DFT results

Formula & Space group & Method & G-modulus [GPa] & Young's modulus E [GPa] & Lateral contraction ratio ν & Mass density [g/cm³] & K [GPa] & Elastic anisotropy index Aᵁ & observed \\
\hline
Ta2V3Ge & P6_3/mmc & r2SCAN meta-GGA & 70.4 & 189 & 0.34 & 10.9 & 196 & 0.16 & - \\
Y3InO & I4/mmm & r2SCAN meta-GGA & 32.5 & 84.8 & 0.31 & 5.65 & 72.5 & 2.6 & - \\
PrMnSi2 & Cmcm & r2SCAN meta-GGA & 66.9 & 158 & 0.18 & 5.54 & 82.8 & 0.21 & - \\
Ca2RhPd3Ga4 & P-4m2 & r2SCAN meta-GGA & 26.3 & 72.6 & 0.38 & 7.00 & 101 & 0.39 & - \\
In(NH3)(NH2)F2 & P2_1/c & r2SCAN+rVV10 & 17.0 & 45.1 & 0.33 & 3.52 & 41.3 & 0.80 & - \\
K2GeSe4 & P2_1/c & r2SCAN+rVV10 & 7.6 & 19.9 & 0.32 & 3.73 & 18.4 & 2.0 & K2GeSe4 (monoclinic): density = 3.65 g/cm³ (X-ray density) \\
La2ScVS6 & P2_1/c & r2SCAN meta-GGA & 34.7 & 91.1 & 0.31 & 4.30 & 81.0 & 0.59 & - \\
ZrPtPb & F-43m & r2SCAN meta-GGA & 58.6 & 153 & 0.31 & 12.1 & 134 & 0.06 & - \\
FePtCu & P2_1/m & r2SCAN meta-GGA & 56.4 & 154 & 0.36 & 13.2 & 187 & 1.0 & - \\
Na4Zr2Ge3O12 & R-3c & r2SCAN meta-GGA & 50.9 & 129 & 0.27 & 3.91 & 89.6 & 0.27 & - \\
Zr4Al3 & P6/mmm & r2SCAN meta-GGA & 86.5 & 207 & 0.19 & 5.36 & 112 & 0.05 & density = 5.3 g/cm³ (theoretical density) \\
Hf2Zn3Al & Pmm2 & r2SCAN meta-GGA & 88.1 & 214 & 0.21 & 9.62 & 123 & 0.16 & - \\
C8H9NO2S & P-1 & r2SCAN+rVV10 & 7.2 & 19.1 & 0.32 & 1.54 & 15.1 & 2.3 & - \\
Mg2Co & Fddd & r2SCAN meta-GGA & 34.9 & 89.4 & 0.28 & 3.49 & 67.5 & 0.54 & - \\
Hf2NiPt & P2_1/m & r2SCAN meta-GGA & 49.2 & 135 & 0.37 & 14.6 & 174 & 3.1 & - \\
LaYAuZn & F-43m & r2SCAN meta-GGA & 25.3 & 67.7 & 0.34 & 8.16 & 69.2 & 0.02 & - \\